Calculated properties

compound & system & functional & remark & result \\
\hline
an O vacancy near the interface of amorphous Al2O3 on amorphous InGaZnO4 & 1.6 Å into the amorphous InGaZnO4 from interface 2, at a site bonded to 2 In + 2 Zn & HSE & one site in one model; this method missed its lab check & isotropic Zn-67 hyperfine coupling of the atom with the most spin (charge state +1) 588.1 MHz \\
interstitial H atom in the vicinity of the a-HfO$_{2}$/a-InGa$_{3}$Zn$_{2}$O$_{8}$ interface & 3.3 Å into the amorphous InGa3Zn2O8 from interface 2, bonded to 1 O at charge +1, bonded to 1 O at charge -1 & HSE & one site in one model; the H stays a proton, with its electrons on the stack's own atoms; a charge may be bound only by the small cell; this method missed its lab check & isotropic Zn-67 hyperfine coupling of the atom with the most spin (charge state 0) 325.4 MHz \\
an O vacancy with 2 N in place of 2 O beside it near the interface of amorphous Al2O3 on amorphous InGa3Zn2O8 & 0.3 Å into the amorphous InGa3Zn2O8 from interface 1 & HSE & one site in one model; this method missed its lab check & isotropic Zn-67 hyperfine coupling of the atom with the most spin (charge state -1) 408.1 MHz \\
O vacancy with 2 added H atoms near the amorphous Al$_{2}$O$_{3}$/amorphous InGaZn$_{4}$O$_{7}$ interface & 2.2 Å into the amorphous InGaZn4O7 from interface 1 & HSE & one site in one model; this method missed its lab check & isotropic Zn-67 hyperfine coupling of the atom with the most spin (charge state +1) 226.3 MHz \\